Si3SbAs2 (C2/m) by HSE06 hybrid DFT => computed smallest direct band-gap energy E_g,dir 1.50 eV, computed band-gap energy (incl. SOC) 1.40 eV